DFT results

compound	space group	case	theory	average displacement of first-nearest-neighbor atoms away from the defect site [angstrom]	largest displacement magnitude among host-lattice atoms [angstrom]
Nb<sub>2</sub>WCrN<sub>2</sub>	P4mm	neutral Nb on the W site (Nb<sub>W</sub>), cell size N<sub>atoms</sub> = 24	PBE	0.025	0.025